[HSE06 on r2SCAN geometries] amorphous InGaZnO4 (cooled at 270 K/ps), In atom (bonded to 6 O at 2.12 to 2.44 Å), defect-free, quenched sample 4 (remark: such values missed their lab check, which had only other elements; a learned potential made the glass): C_Q(¹¹⁵In) = 229 MHz
[HSE06 on r2SCAN geometries] amorphous indium gallium zinc oxide with an atomic ratio of In:Ga:Zn = 2:2:1, In atom (bonded to 5 O at 2.08 to 2.33 Å), quenched, defect-free, sample ID 4 (remark: such values missed their lab check, which had only other elements; a learned potential made the glass; the sign means little, as η is near 1): C_Q(¹¹⁵In) = -205 MHz
[DFT-r2SCAN] amorphous indium gallium zinc oxide with an atomic ratio of In:Ga:Zn = 5:1:6, In atom (bonded to 7 O; 3.95 Å from the defect) at an O vacancy holding one H (charge -1; as H on metal; the missing O was bonded to 3 In; nearest metals In at 1.9 Å, In at 2.2 Å, In at 2.4 Å, In at 2.5 Å and Ga at 3.6 Å) (remark: such values missed their lab check, which had only other elements; a learned potential made the glass; it may ionize in a larger cell; metals trap two of the electrons, and in HSE06 such forms are almost never as stable as charge +1; includes a lasting rearrangement of the glass): C_Q(¹¹⁵In) = -173 MHz, η (EFG) = 0.78
[HSE06 on r2SCAN geometries] amorphous indium gallium zinc oxide with an atomic ratio of In:Ga:Zn = 2:1:1, In atom (bonded to 5 O; 2.74 Å from the defect) at interstitial H (charge +1; as a hydroxyl; nearest metals In at 2.6 Å, Ga at 2.6 Å, In at 2.7 Å, Ga at 2.8 Å and In at 2.8 Å) (remark: such values missed their lab check, which had only other elements; a learned potential made the glass; the sign means little, as η is near 1): C_Q(¹¹⁵In) = -239 MHz
[LAK on r2SCAN geometries] amorphous indium gallium zinc oxide with an atomic ratio of In:Ga:Zn = 10:1:1, In atom (bonded to 5 O; 2.86 Å from the defect) at an O vacancy (charge +2; the missing O was bonded to 3 In; nearest metals In at 2.4 Å, In at 2.6 Å, In at 2.9 Å, In at 2.9 Å and Zn at 3.2 Å) (remark: such values missed their lab check, which had only other elements; a learned potential made the glass): C_Q(¹¹⁵In) = 128 MHz
[HSE06 on r2SCAN geometries] amorphous indium gallium zinc oxide with an atomic ratio of In:Ga:Zn = 4:1:1, In atom (bonded to 6 O at 2.10 to 2.28 Å), quenched, defect-free, sample ID 4 (remark: such values missed their lab check, which had only other elements; a learned potential made the glass): C_Q(¹¹⁵In) = -203 MHz
[LAK on r2SCAN geometries] amorphous indium gallium zinc oxide with an atomic ratio of In:Ga:Zn = 3:1:2, In atom (bonded to 5 O; 2.77 Å from the defect) at interstitial H (charge -1; as H on metal; nearest metals In at 1.8 Å, In at 2.0 Å, In at 2.8 Å, In at 3.0 Å and In at 3.4 Å) (remark: such values missed their lab check, which had only other elements; a learned potential made the glass; usually not the lowest form at this charge; includes a lasting rearrangement of the glass): C_Q(¹¹⁵In) = -217 MHz